{"compound": "isolated Sn⁰–Xe⁰ atom pair", "system": "most stable electronic state found within the spin-unrestricted approach", "method": "scalar-relativistic r2SCAN", "remark": "spin-contaminated, so the true ground state's may differ", "net number of unpaired electrons at 0.6 Å": 2, "net number of unpaired electrons at 0.8 Å": 2}
{"compound": "Zn substituting for Al at the 180° domain wall on (11-20) in wurtzite AlN", "system": "armchair-type IDB, defect with net charge -1e, defect coverage of one per 107 Å², planar wall displacement", "method": "r2SCAN on r2SCAN+rVV10 geometries", "remark": "not checked against measurements; uncorrected for its images' field, which can attract the wall", "activation energy of the single wall step that crosses the defect, taken in the easier direction [eV]": 1.969, "harder-direction activation barrier for a domain-wall step across the defect [eV]": 1.969, "overall activation energy for the domain wall to cross the defect, easier direction [eV]": 2.120, "overall energy barrier for the domain wall to pass the defect, harder direction [eV]": 2.120}